First-principles data

Within GGA-PBEsol, Li9Mg2CoO3 (space group P-3m1) is found to have a net moment of 0.06 μB per atom.
Within r2SCAN+D3(BJ), HfZrVTe2Se4 (space group P1) is found to have a net moment of 0.14 μB per atom.
Within rev-vdW-DF2, a (001) film of Cr2Rh5 (about 10 Å thick ({11-23} on the underlying hexagonal axes)) is found to have a net moment of 0.19 μB per atom.
RbCuMnTe2 (space group F222, No. 22) was studied in r²SCAN, where its net moment equals 1.00 μB per atom.